| crystal | symmetry | case | theory | result |
|---|---|---|---|---|
| spinel Y$_2$CdSe$_4$ | - | - | r2SCAN+rVV10 | maximum phonon frequency 246 cm⁻¹; highest Γ-point LO phonon wavenumber 246 cm⁻¹; average phonon frequency 133 cm⁻¹; Debye temperature from the mean lattice vibrational frequency 256 K; width of the largest phonon bandgap 0 cm⁻¹; ZPE 24.8 meV atom⁻¹ |
| monoclinic AgPtTeO$_6$ | C2/c | at T = 300 K | r2SCAN | heat-carrier mean free path (median) 42 nm; median group velocity v$_g$ of the heat carriers 2.4 km s⁻¹; median phonon scattering time for heat-carrying modes 16 ps |